Calculated properties

At the SevenNet-0+D3(BJ) (machine-learned potential) level, GaAl2PAs2 (space group P3m1) (external pressure of 0.5 GPa) shows a mean atomic volume of 21.7 Å³/atom.